Simulation summary

r2SCAN with HSE06 band edges gives a Li dopant on a Ca site in CaSi(BO3)2 in R-3, rhombohedral (remark: further charges may be stable) a (0/-) charge transition level above the VBM of 1.81 eV and a (0/-) charge transition level below the CBM of 6.04 eV.

DD-RSH-CAM predicts that the O vacancy in K3VO3S in P21/m, monoclinic (4f position, fractional coordinates 0.05, 0.52, 0.24) has a (+/0) charge transition level above the VBM of 3.33 eV and a (+/0) charge transition level below the CBM of 3.09 eV.

DD-RSH-CAM gives F on O's site in ZnSe2O5 in Pbcn (site 4c at 0 0.43 0.25) a (+/0) charge transition level above the VBM of 3.15 eV, a (+/0) charge transition level below the CBM of 2.46 eV, a (0/-) charge transition level above the VBM of 3.57 eV and a (0/-) charge transition level below the CBM of 2.05 eV.

DFT-HSE06 gives a native Ca interstitial in Ca2ZrO4 in Pbam, orthorhombic (remark: further charges may be stable) a (2+/+) charge transition level above the VBM of 4.71 eV, a (2+/+) charge transition level below the CBM of 0.75 eV, a (+/0) charge transition level above the VBM of 5.13 eV and a (+/0) charge transition level below the CBM of 0.34 eV.